Computed values

We ran HISS on Ba substituting for La in KLaTi2O6 (Imm2) (1 in 4) (remark: doubtful: the k-mesh, or the interpolation on it, may be too coarse) and found that its total spin magnetic moment of the cell is 1 μB and its largest single-site spin moment (m_max) is 0.064 μB. When a Pb substitutional on Ga (site 2 of 3) in indium gallium aluminum phosphide (In2Ga3AlP6) (Pm) (1/6 substitution) is calculated with PBEsol+D3(BJ) (remark: doubtful), the total spin magnetic moment of the cell is 0.192 μB and the largest single-site spin moment (m_max) is 0.027 μB. When neutral Li in an interstitial position in barium magnesium fluoride (Ba2MgF6) (P-3m1) (27 atoms/cell) is calculated with HSE06 (remark: doubtful), the total spin magnetic moment of the cell is 0.250 μB and the largest single-site spin moment (m_max) is 0.009 μB. When In substituting for Pb (5-fold site) in Pb3CdS4 (Imm2) (1 in 9) is calculated with rev-vdW-DF2 (remark: doubtful: the moment doesn't fit the electron count, so bands are partly filled on this k-mesh), the total spin magnetic moment of the cell is 0.686 μB and the largest single-site spin moment (m_max) is 0.141 μB.